DFT results

MnPt4Zn3 in Pmmm by BEEF-vdW -> calculated band gap 0.00 eV
MgS6Zn5 in C222, at the lattice parameters of MgCd5S6 by r²SCANh -> calculated band gap 2.60 eV